{"formula": "gaseous HfCl3I", "case": "name: trichloroiodohafnium", "xc": "PBE0-D3(BJ)//ωB97X-D3(BJ)", "remark": "not checked against measurements; probably a little low, as the bonds to iodine come out too short", "vertical EA [eV]": 0.83, "negative-ion vertical detachment energy [eV]": 2.20}
{"formula": "gaseous BH(AsH3)", "case": "name: (arsine)hydridoboron", "xc": "B2GP-PLYP-D3(BJ)//ωB97X-D3(BJ)", "remark": "not checked against measurements; a ground state's spin is unsure; a species has a lower, rearranged form; spin-contaminated; an electronic state is unsure; the neutral has a lower form", "vertical EA [eV]": -0.07}
{"formula": "gaseous CBr2", "case": "name: dibromomethylene", "xc": "PBE0-D3(BJ)//ωB97X-D3(BJ)", "remark": "not checked against measurements", "vertical EA [eV]": 1.67, "adiabatic electron affinity (EA_a) [eV]": 2.02, "negative-ion vertical detachment energy [eV]": 2.33}
{"formula": "gaseous TaOI", "case": "name: iodooxotantalum", "xc": "B2GP-PLYP-D3(BJ)//ωB97X-D3(BJ)", "remark": "not checked against measurements; a ground state's spin is unsure; probably a little low, as the bonds to iodine come out too short", "vertical EA [eV]": 1.73}
{"formula": "gaseous Mo(CO)(NO)", "case": "name: carbonyl(nitrosyl)molybdenum", "xc": "r2SCAN-D4//ωB97X-D3(BJ)", "remark": "not checked against measurements; the double hybrid and the other functionals disagree; a ground state's spin is unsure", "vertical EA [eV]": 1.20, "adiabatic electron affinity (EA_a) [eV]": 1.26}
{"formula": "gaseous MoMe2", "case": "name: dimethylmolybdenum", "xc": "ωB97M-V//ωB97X-D3(BJ)", "remark": "not checked against measurements; spin-contaminated", "vertical EA [eV]": 0.41}
{"formula": "gaseous [GaI3]2", "case": "name: gallium triiodide dimer", "xc": "ωB97M-V//ωB97X-D3(BJ)", "remark": "not checked against measurements; probably a little low, as the bonds to iodine come out too short", "vertical EA [eV]": 1.60, "vertical photodetachment energy of the anion in its rearranged form [eV]": 4.37}
{"formula": "gaseous Co(MeCp)2", "case": "name: bis(methylcyclopentadienyl)cobalt", "xc": "B2GP-PLYP-D3(BJ)//ωB97X-D3(BJ)", "remark": "not checked against measurements", "vertical EA [eV]": 0.39, "adiabatic electron affinity (EA_a) [eV]": 0.73, "negative-ion vertical detachment energy [eV]": 1.33}